Simulation summary

Calculations on adsorbed atomic Hf on Al-terminated Al3Hf(101) (D0_22 structure) (ideal cut, lowest-energy termination) with PBEsol + transition-state theory with r²SCAN vibrations (remark: the same calculation in r2SCAN missed its lab check on pure metals' adatoms; its lowest form is Hf on Al's site plus Al adatom) yield a log10 of the defect diffusion coefficient along [010] in cm²/s at 300 °C of -11.7, a lg(δD) for surface mass transport parallel to [010], δD in cm³/s, T = 100 °C, stoichiometric crystal of -43.6, a lg(δD) for surface mass transport parallel to [010], δD in cm³/s, T = 300 °C, stoichiometric crystal of -32.2 and a lg(δD) for surface mass transport parallel to [010], δD in cm³/s, T = 400 °C, stoichiometric crystal of -29.0.
Calculations on the metal atom (of those within 4 Å) whose 1s level changes most at interstitial H (charge +1) in In-Ga-O in the amorphous phase (In:Ga at. ratio 1:5) with LAK on r²SCAN geometries (remark: such values missed their lab check; a learned potential made the glass; some sites include a lasting rearrangement of the glass) yield an average absolute value of e²qQ/h (C_Q) for ⁷¹Ga at 7 such sites occupied by gallium of 19.9 MHz, a lower end of the range of unsigned ⁷¹Ga quadrupole couplings C_Q at 7 such gallium sites of 15.0 MHz, a largest magnitude of the ⁷¹Ga quadrupole coupling constant C_Q over 7 sites where the metal is Ga of 25.1 MHz, a site-to-site variation (1σ) in the magnitude of the ⁷¹Ga nuclear quadrupole coupling constant C_Q among 7 gallium sites of 3.6 MHz, a size of the quadrupole coupling C_Q of ⁷¹Ga (mean over the 4 sites where it's bonded to 4 O) of 19.9 MHz and a size of the quadrupole coupling C_Q of ⁷¹Ga (mean over the 3 sites where it's bonded to 5 O) of 19.9 MHz.
Calculations on the adsorption system BH2OC(CH3)(CHC(CH3)(O)) on iridium (211) with detailed balance with unit sticking on RPBE//rev-vdW-DF2 (remark: the same calculation in rev-vdW-DF2 missed its lab check on binding energies; a bond is so stretched that an adsorbate may be little more than its pieces; some starts fell apart, so it may be short-lived) yield a log10 of the desorption rate constant in s⁻¹ at 200 °C of 6.0, a log10 of the desorption rate constant in s⁻¹ at 300 °C of 8.2 and a log10 of the desorption rate constant in s⁻¹ at 400 °C of 9.6.
Calculations on P42/nmc-phase Hf0.5Zr0.5O2 whose cation sites are 12.5% Ga and whose O sites are 3.12% vacant, the vacancies compensating the dopant (clamped to the polar phase's (001) plane at +2% biaxial strain, in its own lowest orientation, one quasi-random Hf14Zr14Ga4O62 cell) with r²SCAN+rVV10 (remark: the tetragonal cell is distorted, and is tetragonal only on average) yield a mean Born dynamical charge of Ga of 3.22 e, a mean Born dynamical charge of Hf of 5.14 e, a mean Born dynamical charge of Zr of 5.21 e and a mean Born dynamical charge of O of -2.55 e.
With HSE06 on r²SCAN+rVV10 geometries, we obtain for hydrogen substituted on the oxygen site at the 180° domain wall on (100) in ferroelectric Pca2_1 HfO2 (with the tetragonal pattern reversed and the polar layers in register, charge +1, defect at (0.25, 0.75, 0.25) of the non-polar parent's cell, 3-fold O site, one defect per 51 Å² of wall) (remark: not checked against measurements; uncorrected for its images' field, which can attract the wall) a magnitude of the defect energy difference between the two domains of 0.005 eV.
With ωB97X-D3(BJ), we obtain for gaseous RhO(OH) (name: hydroxooxorhodium) a charge on the Rh atom from Hirshfeld population analysis (HPA) of 0.53 e, a partial charge (Hirshfeld) of the lone O on central Rh of -0.30 e, a Hirshfeld (stockholder) charge of coordinated OH of -0.23 e, a Hirshfeld ρ_s(Rh) of 1.36, an unpaired spin population on the terminal O of the central Rh from Hirshfeld analysis of 0.59 and an unpaired spin population on the hydroxyl ligand from Hirshfeld analysis of 0.04.
Calculations on a Li-on-Ga substitution (Li_Ga) in β-Ga2O3 (C2/m) (in its lowest form at each charge) with HSEsol (remark: not checked against measurements) yield a (0/-1) thermodynamic transition level above the valence band edge of 1.29 eV, a d(E_T − E_V)/dp, 0/-1 level of -8 meV/GPa and a d[E_C − ε(0/-1)]/dP of 52 meV/GPa.
Calculations on the etch step (*O)3Si(OCH3) + H2O(g) → (*O)3Si(OH) + CH3OH(g) (H2O replacing OCH3) on OH-terminated SiO2(101) (α-cristobalite, single silanols, 4.9 OH nm⁻²) (1.63 nm² cell) with transition-state theory on rev-vdW-DF2//r²SCAN+rVV10 (remark: r2SCAN+rVV10 missed its lab check on barriers) yield a decadic logarithm of the barrier-crossing frequency per vacant site in s⁻¹ from the gas at 1 Torr and 25 °C of -13.2, a decadic logarithm of the barrier-crossing frequency per vacant site in s⁻¹ from the gas at 1 Torr and 250 °C of -6.9, a decadic logarithm of the barrier-crossing frequency per vacant site in s⁻¹ from the gas at 1 Torr and 600 °C of -3.4, a log₁₀ of the surface reaction rate constant k (s⁻¹) from the adsorbed state at 25 °C of -12.5, a log₁₀ of the surface reaction rate constant k (s⁻¹) from the adsorbed state at 250 °C of -1.9 and a log₁₀ of the surface reaction rate constant k (s⁻¹) from the adsorbed state at 600 °C of 3.6.
Calculations on the reactant complex of the gas-phase reaction Hf(N(CH3)2)3Cp + cyclo[NHSiH2NHSiH2] → Hf(cyclo[NSiH2NHSiH2])(N(CH3)2)2Cp + HN(CH3)2 (singlet; second reactant: a molecular model of a silazane ring of two Si; surface modeled: silicon nitride) with r²SCAN-D4//ωB97X-D3(BJ) (remark: not checked against measurements; a structure keeps a stray imaginary mode) yield an enthalpy relative to the separated reactants at 298 K of -39.4 kJ/mol.
Calculations on N trapped at a vacancy of Al in CuAl2 (I4/mcm) (N next to 4 Al) with r2SCAN yield a shortest N-Al interatomic distance of 1.87 angstrom, an offset of the nitrogen atom from the closest occupied aluminum site (perfect-crystal position) of 1.70 angstrom and an off-centre distance of N from the nearest Al vacancy site of 3.0 angstrom.
Calculations on an In atom (bonded to 5 O; to 6 O without the defect; 2.48 Å from the defect) at interstitial H (charge -1; as a hydroxyl; nearest metals Zn at 2.3 Å, Ga at 2.3 Å, In at 2.5 Å, Ga at 2.8 Å and In at 2.8 Å) in amorphous InGaZnO4 (cooled at 3 K/ps) with HSE06 on r²SCAN geometries (remark: such values missed their lab check, which had only other elements; a learned potential made the glass; it may ionize in a larger cell; metals trap two of the electrons, and in HSE06 such forms are almost never as stable as charge +1) yield a QCC C_Q for In-115 of -147 MHz.
With rev-vdW-DF2, we obtain for a heterobilayer with BN on top of polar CuInP2Se6 (√7×√7 on 1×1 cells, rotated by 19°, the polar layer strained to fit, the polar layer's dipole away from BN, which lies on its side without the Cu) (remark: not checked against measurements) a binding energy between the layers of 15.07 meV/Å², a distance from the top atomic plane of the lower layer to the bottom atomic plane of the upper layer of 3.450 angstrom and an electrostatic potential jump across the slab, top minus bottom vacuum of -0.146 V.